Computed values

Calculations on scheelite-type barium tungsten oxide (under uniaxial strain of -3.6% in the [001] direction) with hybrid DFT (HSE06) yield an atomic volume of 17 Å3/atom.
Calculations on Mg4HgS2Te3 (Cm) with DFT (PBEsol) yield an atomic volume of 29 Å3/atom.